Simulation summary

Task: estimate the RPBE on r2SCAN geometries result for dissolved Ga in HfC (space group Fm-3m) (rich limits set by the pure elements or spontaneous vacancies, ignoring other compounds) (remark: the same calculation in r2SCAN missed its lab check).
Answer: equilibrium activation energy of diffusion by C vacancies, from its most stable site (Hf-rich) 2.96 eV and equilibrium activation energy of diffusion by C vacancies, from its most stable site (C-rich) 4.21 eV

Q: What does optB86b-vdW on r2SCAN geometries give for Fe dissolved in hexagonal tungsten carbide (WC) (space group #187) (rich limits from the elemental reference phases or the onset of spontaneous vacancy formation, neglecting secondary compound phases) (remark: the same calculation in r2SCAN missed its lab check; this route is in doubt)?
A: The equilibrium activation energy of diffusion by C vacancies, from its most stable site (W-rich) is 7.70 eV and the equilibrium activation energy of diffusion by C vacancies, from its most stable site (C-rich) is 9.17 eV.

Task: estimate the r2SCAN result for Ir dissolved in hexagonal molybdenum monocarbide (MoC) (space group #187) (rich limits from the elemental reference phases or the onset of spontaneous vacancy formation, neglecting secondary compound phases) (remark: this method missed its lab check; may not be converged with the cell's size; this route is in doubt).
Answer: equilibrium activation energy of diffusion by C vacancies, from its most stable site (Mo-rich) 8.53 eV and equilibrium activation energy of diffusion by C vacancies, from its most stable site (C-rich) 9.81 eV